tetragonal perovskite KBiTi2O6; DFT (r2SCAN); density 6.15 g/cm³; cohesive energy 5.57 eV/atom [experimental value: K0.5Bi0.5TiO3 (alloy, tetragonal, P4mm): density = 5.77 g/cm³ (ceramic, 298 K, X-ray density, powder XRD Rietveld)]
Sr4FeO5 (C2); r2SCAN+rVV10; net moment 0.0 μB per atom
Cs2NiI4 (P21/m); r2SCAN+rVV10; net moment 0.0 μB per atom
Mg(N3)2 (P-4n2); DFT (r2SCAN); volume 18 Å³ per atom
ordered MnAs0.5P0.5 (Pmmn); DFT (r2SCAN); density 5.64 g/cm³; energy above competing phases 10 meV/atom; cohesive energy 3.67 eV/atom; states at Fermi level 0.45 per eV per atom
FeTi2VO7 (Cc); r2SCAN+U; energy of formation -2.6 eV per atom
La2MgNi3 (P63/mmc); DFT (r2SCAN); volume 18 Å³ per atom
EuBeF4 (I41/a); r2SCAN+rVV10; density 5.40 g/cm³; energy above competing phases 6 meV/atom; cohesive energy 5.51 eV/atom
CsRbIn2F6 (R3); DFT (r2SCAN); density 4.64 g/cm³; energy above competing phases 44 meV/atom; cohesive energy 3.86 eV/atom
LaMnRuO6 (P312); DFT (r2SCAN); density 5.63 g/cm³; energy above competing phases -45 meV/atom; cohesive energy 5.61 eV/atom
norbergite-type Fe3BO6; hybrid DFT (HSE06); energy of formation -2.0 eV per atom
LiSr2ReH6 (Fm-3m); DFT (PBE); volume 11 Å³ per atom
NpRh2As2 (P4/nmm); DFT (PBE); net moment 0.0 μB per atom
Pb3(PF6)F5 (P1); DFT (LDA); energy of formation -2.7 eV per atom
CoVF8 (C2/c); r2SCAN+U; density 2.94 g/cm³; energy above competing phases 7 meV/atom
Cr2PaWO8 (P2); hybrid DFT (HSE06); calculated least direct gap 1.32 eV
SmZnThN3 (R3m); DFT (r2SCAN); volume 18 Å³ per atom
RbNaTe3 (Cmc21); r2SCAN+rVV10; calculated band gap 1.0 eV
CoRhPd6 (Fm-3m); DFT (r2SCAN); largest atomic moment 2.36 μB; magnetisation 0.50 T; size of the spin polarisation at Fermi level 29 %; lead of parallel spins over the best other order 33 meV per magnetic atom
Ag2SrGeS4 (I-42m); r2SCAN+rVV10; density 4.74 g/cm³; energy above competing phases -22 meV/atom; cohesive energy 3.97 eV/atom [experimental value: density = 4.688 g/cm³ (tetragonal, calculated from X-ray cell)]
TlNbWO6 (Ima2); an optimally tuned hybrid (PBE-based); tuned share of exact exchange at short range 19.7 %; spread of the Wannier function that it's tuned on 1.30 Å²
CoI2 (P42/nmc); r2SCAN+rVV10; largest atomic moment 2.39 μB; magnetisation 0.00 T; lead of parallel spins over the best other order -68 meV per magnetic atom
Rb2Hg3Se4 (Ibam); r2SCAN+rVV10; net moment 0.0 μB per atom
Cs2NaAs7 (P21); mBJ; calculated band gap in mBJ 2.01 eV